Simulation summary

crystal; system; functional; remark; thickness below which it is more stable than the wurtzite (P63mc) phase (at that phase's density) [nm]
free film of layered hexagonal (P63/mmc) GaN; bare, from bulk and surface energies alone; LDA on r2SCAN+rVV10 geometries; "the same calculation in r2SCAN+rVV10 missed its lab check; rough under about 2 nm"; 0.81